Simulation summary

With r2SCAN, we obtain for hcp Fe [P63/mmc] (remark: has imaginary modes) a wavenumber of the most imaginary phonon mode of -121 cm-1 and an upper limit of the phonon spectrum of 322 cm-1.
With r2SCAN, we obtain for MgSnO3 [I4/mcm] (remark: has imaginary modes) a wavenumber of the most imaginary phonon mode of -298 cm-1, an upper limit of the phonon spectrum of 963 cm-1 and a highest longitudinal-optic mode frequency at the Brillouin zone centre of 963 cm-1.
With r2SCAN, we obtain for Ge6 N8 Sr1 [Imm2] (remark: has imaginary modes) a wavenumber of the most imaginary phonon mode of -32 cm-1, an upper limit of the phonon spectrum of 923 cm-1 and a highest longitudinal-optic mode frequency at the Brillouin zone centre of 923 cm-1.
With r2SCAN+U, we obtain for NiMn(SeO4)2 [P-3m1] (remark: has imaginary modes) a wavenumber of the most imaginary phonon mode of -18 cm-1, an upper limit of the phonon spectrum of 990 cm-1 and a highest longitudinal-optic mode frequency at the Brillouin zone centre of 987 cm-1.
Calculations on BaSr2TeO6 [R-3] with r2SCAN (remark: has imaginary modes) yield a wavenumber of the most imaginary phonon mode of -19 cm-1 and an upper limit of the phonon spectrum of 697 cm-1.
Calculations on Ba3 Cr1 O5 [I4/mcm] with r2SCAN+U (remark: has imaginary modes) yield a wavenumber of the most imaginary phonon mode of -76 cm-1 and an upper limit of the phonon spectrum of 770 cm-1.
With r2SCAN+U, we obtain for Dy2V2O7 [Fd-3m] (remark: has imaginary modes) a wavenumber of the most imaginary phonon mode of -172 cm-1 and an upper limit of the phonon spectrum of 765 cm-1.
Calculations on Ba1 Sn4 Te5 [Immm] with r2SCAN+rVV10 (remark: has imaginary modes) yield a wavenumber of the most imaginary phonon mode of -52 cm-1, an upper limit of the phonon spectrum of 169 cm-1 and a highest longitudinal-optic mode frequency at the Brillouin zone centre of 169 cm-1.
Calculations on potassium hexafluorobismuthate(V) [P4_2/mcm] with r2SCAN (remark: has imaginary modes) yield a wavenumber of the most imaginary phonon mode of -31 cm-1, an upper limit of the phonon spectrum of 592 cm-1 and a highest longitudinal-optic mode frequency at the Brillouin zone centre of 592 cm-1.
With r2SCAN+U, we obtain for Y2CoF8 [C2/m] (remark: has imaginary modes) a wavenumber of the most imaginary phonon mode of -54 cm-1, an upper limit of the phonon spectrum of 649 cm-1 and a highest longitudinal-optic mode frequency at the Brillouin zone centre of 649 cm-1.
Calculations on Ba1 Cu1 S3 Sm1 [Cmcm] with r2SCAN (remark: has imaginary modes) yield a wavenumber of the most imaginary phonon mode of -11 cm-1 and an upper limit of the phonon spectrum of 320 cm-1.
With r2SCAN+rVV10, we obtain for Ba1 Si1 Te3 [P-1] (remark: has imaginary modes) a wavenumber of the most imaginary phonon mode of -17 cm-1, an upper limit of the phonon spectrum of 400 cm-1 and a highest longitudinal-optic mode frequency at the Brillouin zone centre of 400 cm-1.
With r2SCAN+U, we obtain for calcium chromate(V) [C2] (remark: has imaginary modes) a wavenumber of the most imaginary phonon mode of -60 cm-1, an upper limit of the phonon spectrum of 955 cm-1 and a highest longitudinal-optic mode frequency at the Brillouin zone centre of 941 cm-1.
With r2SCAN, we obtain for Cu1 F7 Sr2 [C2/c] (remark: has imaginary modes) a wavenumber of the most imaginary phonon mode of -15 cm-1, an upper limit of the phonon spectrum of 687 cm-1 and a highest longitudinal-optic mode frequency at the Brillouin zone centre of 682 cm-1.
With r2SCAN, we obtain for Cu1 F6 Mg1 Zn1 [P4_2nm] (remark: has imaginary modes) a wavenumber of the most imaginary phonon mode of -20 cm-1, an upper limit of the phonon spectrum of 578 cm-1 and a highest longitudinal-optic mode frequency at the Brillouin zone centre of 574 cm-1.
Calculations on F6 La1 Rh1 [R-3] with r2SCAN (remark: has imaginary modes) yield a wavenumber of the most imaginary phonon mode of -20 cm-1, an upper limit of the phonon spectrum of 604 cm-1 and a highest longitudinal-optic mode frequency at the Brillouin zone centre of 604 cm-1.
With r2SCAN+rVV10, we obtain for Ag2 F8 Ir1 [C2/m] (remark: has imaginary modes) a wavenumber of the most imaginary phonon mode of -65 cm-1.
Calculations on Ge3Te2Se [P-3m1] with r2SCAN+rVV10 (remark: has imaginary modes) yield a wavenumber of the most imaginary phonon mode of -116 cm-1.
Calculations on Co1 Ir1 O6 Sr2 [P-1] with r2SCAN+U (remark: has imaginary modes) yield a wavenumber of the most imaginary phonon mode of -17 cm-1 and an upper limit of the phonon spectrum of 739 cm-1.
With r2SCAN, we obtain for Ca2 Ir1 O6 Y1 [P2_1/c] (remark: has imaginary modes) a wavenumber of the most imaginary phonon mode of -186 cm-1.
Calculations on F6 In1 V1 [Fm-3m] with r2SCAN+U (remark: has imaginary modes) yield a wavenumber of the most imaginary phonon mode of -59 cm-1 and an upper limit of the phonon spectrum of 682 cm-1.
Calculations on Ba1 Cu1 La1 S2 Te1 [Cmcm] with r2SCAN+rVV10 (remark: has imaginary modes) yield a wavenumber of the most imaginary phonon mode of -22 cm-1, an upper limit of the phonon spectrum of 279 cm-1 and a highest longitudinal-optic mode frequency at the Brillouin zone centre of 279 cm-1.
Calculations on Fe4O4(AsO4)3 [P-43m] with r2SCAN+U (remark: has imaginary modes) yield a wavenumber of the most imaginary phonon mode of -226 cm-1 and an upper limit of the phonon spectrum of 894 cm-1.
Calculations on Lu3IrO7 [P21/m] with r2SCAN (remark: has imaginary modes) yield a wavenumber of the most imaginary phonon mode of -89 cm-1 and an upper limit of the phonon spectrum of 812 cm-1.